Simulation summary

BeSe (P42/mnm) (+2% uniaxial strain along [001], other dimensions held) was studied in PBEsol, where its E_strain equals 3.078 meV/atom and its uniaxial stress (tension positive) equals 2.965 GPa. Within N12, CaZnIn (C2/m, monoclinic) is found to have a DOS within ~0.2 eV of EF of 0.410 states/eV per atom.